crystal & symmetry & case & method & remark & result \\
\hline
As4Ga4SZn & R3m, no. 160 & - & r2SCAN & - & frequency of the most intense IR-active phonon 273 1/cm; intensity of the strongest IR band 854 km/mol; total IR intensity 2308 km/mol; highest polar LO phonon frequency 360 1/cm \\
GeO6SnV & P4_2nm, no. 102 & at 600 K & r²SCAN+U & - & frequency ω at which the normalized cumulative κL of 100 nm grains reaches 50% 115 1/cm; frequency ω at which the normalized cumulative κL of 100 nm grains reaches 90% 298 1/cm \\
anatase (O2Ti) & - & - & r2SCAN & - & mean CLTE (1000 K) 8.1 ppm/K; mean CLTE (1300 K) 8.2 ppm/K \\
Ca2PtAlO6 & P21/c & - & r2SCAN & without LO-TO splitting & highest-frequency Γ mode without LO–TO splitting 746 1/cm \\
CaO6SnTe & P312, no. 149 & conduction-band electrons & r²SCAN+SOC & - & maximum PF/τ at 300 K 2.7 ×10¹⁰ W/(m K² s); maximum PF/τ at 600 K 7.4 ×10¹⁰ W/(m K² s); maximum PF/τ at 900 K 13 ×10¹⁰ W/(m K² s) \\
O3RhSm & Pnma, no. 62 & at 600 K & r2SCAN & - & cubic force at classical thermal amplitudes (% of harmonic) 22; % of heat-carrying phonon scattering from 4ph processes 16; coherence contribution to lattice thermal conductivity in percent 13 \\
monoclinic Y2O3 & C2/m & holes & r²SCAN+SOC & - & maximum PF/τ at 300 K 17 ×10¹⁰ W/(m K² s); maximum PF/τ at 600 K 26 ×10¹⁰ W/(m K² s); maximum PF/τ at 900 K 27 ×10¹⁰ W/(m K² s) \\
BaSn(BO3)2 & R-3 & at 300 K & r2SCAN & - & cubic force at classical thermal amplitudes (% of harmonic) 14; % of heat-carrying phonon scattering from 4ph processes 16; coherence contribution to lattice thermal conductivity in percent 6 \\
AlB2LaO6 & R-3, no. 148 & valence-band holes & r²SCAN+SOC & - & thermoelectric power at 900 K and a carrier density of 1e+18 cm⁻³ 881 μV K⁻¹; thermoelectric power at 900 K and a carrier density of 1e+19 cm⁻³ 682 μV K⁻¹; thermoelectric power at 900 K and a carrier density of 1e+20 cm⁻³ 484 μV K⁻¹; thermoelectric power at 900 K and a carrier density of 1e+21 cm⁻³ 285 μV K⁻¹ \\
As2Mo & C2/m, no. 12 & - & r2SCAN & - & rms Fermi velocity √⟨v_F²⟩ 0.40 ×10⁶ m/s; ħω_ln 19 meV; coupling-weighted RMS phonon energy 22 meV; EPC constant λ × second moment of the phonon energy ⟨ω²⟩ 200 meV²; median phonon energy weighted by α²F(ω)/ω 19 meV; energy of the highest-frequency phonon mode 38 meV \\
AsInS3 & Cmc2_1, no. 36 & - & r²SCAN+rVV10 & without LO-TO splitting & highest-frequency Γ mode without LO–TO splitting 344 1/cm \\
Cd2HgS3 & Cc, no. 9 & at 300 K & r²SCAN+rVV10 & - & Λ_median of heat-carrying phonons 8.0 nm; median heat-carrier speed 1.4 km/s; median phonon scattering time for heat-carrying modes 5.8 ps \\
Mn(BF4)2 & Pnma & - & r²SCAN+U and HSE06 & has imaginary modes & highest polar LO phonon frequency 1245 1/cm \\
As3CsO8 & C2/c, no. 15 & valence-band holes & HSE06+SOC & - & maximum PF/τ at 300 K 6.4 ×10¹⁰ W/(m K² s); maximum PF/τ at 600 K 8.9 ×10¹⁰ W/(m K² s); maximum PF/τ at 900 K 8.8 ×10¹⁰ W/(m K² s) \\
In2BiAs & I-42d & - & r²SCAN+rVV10 & - & percentage change in lattice constant a for a volume change of 1% 0.33; % change in c per 1% change in cell volume 0.33 \\
Ba2NO3P & Pnma, no. 62 & conduction-band electrons & r²SCAN+SOC & - & thermoelectric power at 900 K and a carrier density of 1e+18 cm⁻³ -734 μV K⁻¹; thermoelectric power at 900 K and a carrier density of 1e+19 cm⁻³ -535 μV K⁻¹; thermoelectric power at 900 K and a carrier density of 1e+20 cm⁻³ -338 μV K⁻¹; thermoelectric power at 900 K and a carrier density of 1e+21 cm⁻³ -151 μV K⁻¹ \\
α-Br3CsSn & - & - & r²SCAN+rVV10 & has imaginary modes & maximum imaginary frequency in the phonon spectrum (given as negative) -23 1/cm; maximum phonon wavenumber 175 1/cm; highest zone-centre LO frequency 162 1/cm \\
HfN4Sc4 & R-3m, no. 166 & - & r2SCAN & - & rms Fermi velocity √⟨v_F²⟩ 0.42 ×10⁶ m/s; ħω_ln 38 meV; coupling-weighted RMS phonon energy 45 meV; EPC constant λ × second moment of the phonon energy ⟨ω²⟩ 760 meV²; median phonon energy weighted by α²F(ω)/ω 39 meV; energy of the highest-frequency phonon mode 73 meV \\
K4Fe2O5 & P21/c & - & r²SCAN+U & - & convex hull distance ΔE_hull 0.0 meV per atom; density ρ 3.14 g/cc \\
La2O2S3Sn & Pnma, no. 62 & - & r2SCAN & - & αa (300 K) 10.4 ppm/K; αb (300 K) 17.6 ppm/K; c-axis CTE at 300 K 11.4 ppm/K \\
Ba2F4O3W & Cc, no. 9 & at 300 K & r2SCAN & - & Λ_median of heat-carrying phonons 9.7 nm; median heat-carrier speed 2.1 km/s; median phonon scattering time for heat-carrying modes 4.8 ps \\
B-type Gd2O3 & - & - & r2SCAN & - & rms vibrational amplitude of gadolinium along a single axis at T = 0 K 0.031 Å; rms vibrational amplitude of oxygen along a single axis at T = 0 K 0.058 Å \\
CdNaO4P & Pnma, no. 62 & - & r2SCAN & - & mean phonon frequency ⟨ω⟩ for Na atoms 203 1/cm; mean phonon frequency ⟨ω⟩ for Cd atoms 129 1/cm; mean phonon frequency ⟨ω⟩ for P atoms 631 1/cm; mean phonon frequency ⟨ω⟩ for O atoms 491 1/cm \\
demicheleite-(Cl) (BiClS) & - & - & r²SCAN+rVV10 & - & vibrational free energy at 50 K 27 meV per atom; vibrational free energy at 100 K 21 meV per atom; vibrational free energy at 200 K -3 meV per atom; vibrational free energy at 298 K -38 meV per atom; vibrational free energy at 600 K -188 meV per atom; vibrational free energy at 1000 K -446 meV per atom \\